Computed values

crystal; space group; method; remark; bulk modulus B [GPa]
Zr2RuGe2; P4/mbm; DFT (PBEsol); -; 169
TaMoN2; P-3m1; DFT (PBEsol); -; 365
Li4Sr4As3P; Pm; PET-OMAD-S (machine-learned potential); -; 40
CaMg2Au3; P4/mmm; DFT (PBEsol); -; 78
NiCu₄ZnSe₈; No. 160; PET-OMat-S (machine-learned potential); -; 79
Al₃MnY₃Si₂; No. 189; SevenNet-0 (machine-learned potential); -; 71
K2MnH6; Fm-3m; SevenNet-0 (machine-learned potential); -; 18
TaWAu; P4/nmm; EAM (force field); doubtful: it relaxed to a cell whose proportions differ from the given one's by over 8%; 185
Ga₂CuTi₆; No. 189; hybrid DFT (HSE06); -; 137
Sc2ZrO; Cmmm; DFT (PBEsol); -; 103
SnAt₂; No. 12; rVV10; -; 18
AlScGaIn₃P₆; No. 5; PET-OMAD-S (machine-learned potential); -; 70